Calculated properties

According to r2SCAN+rVV10, Nb_1 on clean NiAl(110) (remark: this method missed its lab check on metal adatoms) has an adatom binding energy relative to the free atom (negative = bound) of -4.299 eV.

At the DFT-PBEsol level, an In adatom on Pd(100) (remark: the same calculation in r2SCAN+rVV10 missed its lab check on metal adatoms) shows an adatom binding energy relative to the free atom (negative = bound) of -4.447 eV.

At the HSE06+D3(BJ)//r2SCAN+rVV10 level, a single Ru adatom on monolayer h-BN under 1.5% of biaxial tension (remark: the same calculation in r2SCAN+rVV10 missed its lab check on metal adatoms) shows an adatom binding energy relative to the free atom (negative = bound) of -0.896 eV.

According to RPBE, a V adatom on Hf(0001) (remark: the same calculation in r2SCAN+rVV10 missed its lab check on metal adatoms; the slab's magnetism may be an artefact) has an adatom binding energy relative to the free atom (negative = bound) of -3.641 eV.

According to DFT-PBEsol, a Si adatom on Al(110) (remark: not checked against measurements) has an adatom binding energy relative to the free atom (negative = bound) of -5.216 eV.

At the r2SCAN+rVV10 level, a single Pd atom adsorbed on monolayer 1T-SnS2 (remark: this method missed its lab check on metal adatoms) shows an adatom binding energy relative to the free atom (negative = bound) of -3.589 eV.

According to DFT-PBEsol, an Ag adatom on Mg(0001) (remark: the same calculation in r2SCAN+rVV10 missed its lab check on metal adatoms) has an adatom binding energy relative to the free atom (negative = bound) of -2.446 eV.

At the r2SCAN+rVV10 level, a single C atom adsorbed on monolayer MoTe2 (remark: not checked against measurements; the adatom is metastable, as it's lower once it enters or rearranges the surface) shows an adatom binding energy relative to the free atom (negative = bound) of -3.105 eV.